* A-site-ordered perovskite YCu3Mn4O12 in Im-3: r2SCAN E$_{form}$ -1.9 eV per atom